Calculated properties

We ran DFT-LDA on corundum-type diindium trioxide (space group R-3c) and found that its theoretical energy gap is 1.3 eV. Experimentally, In2O3 (R-3c) has a band gap of 3.0 eV (corundum type, approximate).

When LaYO2H2 (space group P4/nmm) is calculated with MACE-MPA-0 (machine-learned potential), the volume per atom is 14 Å³/atom.